- CuSc7Zr4N12 (R-3m): DFT-r2SCAN modulus of rigidity (G) 109 GPa, Young's modulus 279 GPa